Simulation summary

La3O3(BO3) (Pmn21); r2SCAN; calculated band gap 3.63 eV
In2SbTe (P4/mmm); r2SCAN+rVV10; width of the hyperbolic range of photon energy 0.00 eV; chroma C* 3; lightness L* 83; redness a* -3; yellowness b* -1; least plasma energy over polarisations 5.85 eV
Ba2La2ZnW2O12 (R-3); r2SCAN; share of the lattice thermal conductivity that is tunnelling between modes at 300 K by the Boltzmann equation in r2SCAN 21 %; ratio of the lattice thermal conductivity in r2SCAN at 300 K in the best direction to that in the worst 1.4; lattice thermal conductivity in r2SCAN at 300 K in the worst direction 1.79 W/(m K); mean width of the phonons, as a share of their frequency, in r2SCAN at 300 K 4.0 %; lattice thermal conductivity in its best direction at 300 K by the Boltzmann equation in r2SCAN 2.51 W/(m K); free path beyond which half of the heat is carried at 300 K by the Boltzmann equation in r2SCAN 25.0 nm
CsGeIBr2 (Amm2); r2SCAN+rVV10; mean mass of the heavier carrier 0.14 mₑ